DFT results

At the r2SCAN+rVV10 with HSE06 band edges level, a Fe atom occupying an In lattice site in ordered In₀.₇₅Al₀.₂₅As (No. 215) (ordered alloy, under the most favorable growth conditions for the defect, Δμ_Fe = -0.02 eV and Δμ_In = -0.48 eV relative to the elemental phases) (remark: the defect may not keep this charge in a larger cell; not checked against measurements) shows a formation energy at the VBM for charge state +2 of 1.89 eV and a formation energy at the VBM for charge state +1 of 1.40 eV. According to r2SCAN with HSE06 band edges, Er on Al's site in InAl7N8 (Cm) (an ordered alloy, on the 2a site with 4 N neighbours at a mean 1.91 Å, with chemical potentials relative to the elements of 0 eV for Er and 0 eV for Al) (remark: not converged with the cell's size; the guest's 4f shell is frozen; not checked against measurements) has a formation energy at the VBM for charge state +1 of 0.51 eV, a formation energy at the VBM for charge state 0 of 0.75 eV and a formation energy at the VBM for charge state -1 of 6.07 eV. At the r2SCAN with HSE06 band edges level, a Cr atom occupying a Si lattice site in sinoite (disilicon dinitride oxide) (under the most favourable growth conditions for the dopant, Δμ_Cr = -0.72 eV and Δμ_Si = -1.69 eV relative to the elemental phases) (remark: not checked against measurements) shows a formation energy at the VBM for charge state +2 of 0.70 eV, a formation energy at the VBM for charge state +1 of 0.77 eV, a formation energy at the VBM for charge state 0 of 2.09 eV, a formation energy at the VBM for charge state -1 of 5.82 eV, a formation energy at the VBM for charge state -2 of 11.20 eV and a defect formation enthalpy with the Fermi energy at midgap of 2.09 eV. At the HSE06 level, La on Mo's site in 3R-MoS2 (R3m) (with the pure elements as reservoirs) (remark: a lower state may be missing; a hybrid suits this metal reservoir poorly; not checked against measurements) shows a formation energy at the VBM for charge state 0 of 2.71 eV and a formation energy at the VBM for charge state -1 of 2.82 eV. According to r2SCAN with HSE06 band edges, interstitial O in alpha-AlF3 (R-3c) (in the growth that favours it most, with chemical potentials relative to the elements of -1.1 eV for O) (remark: a lower state may be missing; not checked against measurements) has a formation energy at the VBM for charge state +1 of 2.17 eV, a formation energy at the VBM for charge state 0 of 4.13 eV, a formation energy at the VBM for charge state -1 of 10.16 eV and a defect formation enthalpy with the Fermi energy at midgap of 4.13 eV. According to r2SCAN with HSE06 band edges, a S atom occupying a Se lattice site in cubic zinc(II) selenide (under the most favourable growth conditions for the dopant, Δμ_S = -0.26 eV and Δμ_Se = 0 eV relative to the elemental phases) (remark: not checked against measurements) has a formation energy at the VBM for charge state 0 of 0.07 eV and a defect formation enthalpy with the Fermi energy at midgap of 0.07 eV. According to r2SCAN+rVV10 with HSE06 band edges, interstitial N in alpha-GeSe (Pnma) (in the growth that favours it most, with chemical potentials relative to the elements of -1.03 eV for N) (remark: a lower state may be missing; not checked against measurements) has a formation energy at the VBM for charge state +1 of 3.31 eV, a formation energy at the VBM for charge state -1 of 3.62 eV, a formation energy at the VBM for charge state -2 of 4.88 eV, a formation energy at the VBM for charge state -3 of 5.95 eV and a defect formation enthalpy with the Fermi energy at midgap of 2.94 eV. At the r2SCAN with HSE06 band edges level, interstitial Ru in ZrO2 (Pca21) (in the growth that favours it most, with chemical potentials relative to the elements of 0 eV for Ru) (remark: a lower state may be missing; an unsure finite-size correction; not checked against measurements) shows a formation energy at the VBM for charge state +4 of -4.43 eV. At the r2SCAN with HSE06 band edges level, a Sn atom occupying a Sc lattice site in ordered Sc₀.₁₂₅Al₀.₈₇₅N (No. 8) (ordered alloy, under the most favorable growth conditions for the defect, Δμ_Sn = 0 eV and Δμ_Sc = -3.33 eV relative to the elemental phases) (remark: the host itself is unstable; the chemical potentials are unsure; not checked against measurements) shows a formation energy at the VBM for charge state +1 of -2.22 eV, a formation energy at the VBM for charge state -1 of 7.23 eV, a formation energy at the VBM for charge state -2 of 13.01 eV and a defect formation enthalpy with the Fermi energy at midgap of 0.45 eV. At the r2SCAN+rVV10 with HSE06 band edges level, a C atom occupying a Se lattice site in 2H-tungsten diselenide (under the most favourable growth conditions for the dopant, Δμ_C = 0 eV and Δμ_Se = -0.72 eV relative to the elemental phases) (remark: the defect may not keep this charge in a larger cell; not checked against measurements) shows a formation energy at the VBM for charge state -2 of 5.14 eV. At the r2SCAN+rVV10 with HSE06 band edges level, H on Te's site in alpha-GeTe (R3m) (in the growth that favours it most, with chemical potentials relative to the elements of -0.71 eV for H and -0.08 eV for Te) (remark: not checked against measurements) shows a formation energy at the VBM for charge state +1 of 2.49 eV and a formation energy at the VBM for charge state -1 of 2.65 eV. According to r2SCAN with HSE06 band edges, interstitial Ti in wurtzite AlN (P63mc) (in the growth that favours it most, with chemical potentials relative to the elements of -0.99 eV for Ti) (remark: a lower state may be missing; an unsure finite-size correction; not checked against measurements) has a formation energy at the VBM for charge state +4 of -2.23 eV and a formation energy at the VBM for charge state +3 of -1.19 eV. At the r2SCAN with HSE06 band edges level, the Ar interstitial in indium gallium zinc oxide (No. 160) (under the most favourable growth conditions for the dopant, Δμ_Ar = 0 eV relative to the elemental phase) (remark: a lower state may be missing; not checked against measurements) shows a formation energy at the VBM for charge state +2 of 2.18 eV, a formation energy at the VBM for charge state +1 of 4.20 eV, a formation energy at the VBM for charge state 0 of 5.99 eV and a defect formation enthalpy with the Fermi energy at midgap of 5.20 eV. At the r2SCAN with HSE06 band edges level, Pt on Zn's site in wurtzite ZnO (P63mc) (in the growth that favours it most, with chemical potentials relative to the elements of 0 eV for Pt and -2.18 eV for Zn) (remark: not checked against measurements) shows a formation energy at the VBM for charge state +2 of 0.43 eV, a formation energy at the VBM for charge state +1 of 1.30 eV, a formation energy at the VBM for charge state 0 of 3.06 eV, a formation energy at the VBM for charge state -1 of 5.43 eV and a defect formation enthalpy with the Fermi energy at midgap of 2.57 eV. According to r2SCAN+rVV10 with HSE06 band edges, an As atom occupying a Sb lattice site in zinc-blende gallium antimonide (No. 216) (under the most favourable growth conditions for the dopant, Δμ_As = -0.46 eV and Δμ_Sb = 0 eV relative to the elemental phases) (remark: an unsure finite-size correction; not checked against measurements) has a formation energy at the VBM for charge state 0 of 0.20 eV and a defect formation enthalpy with the Fermi energy at midgap of 0.20 eV. According to r2SCAN with HSE06 band edges, Br on N's site in α-Si3N4 (P31c) (on the 6c site with 3 Si neighbours at a mean 1.73 Å, in the growth that favours it most, with chemical potentials relative to the elements of -1.15 eV for Br and -2.23 eV for N) (remark: not converged with the cell's size; not checked against measurements) has a formation energy at the VBM for charge state +2 of 0.76 eV, a formation energy at the VBM for charge state +1 of 4.31 eV, a formation energy at the VBM for charge state 0 of 6.79 eV, a formation energy at the VBM for charge state -1 of 10.42 eV, a formation energy at the VBM for charge state -2 of 14.41 eV and a defect formation enthalpy with the Fermi energy at midgap of 6.79 eV.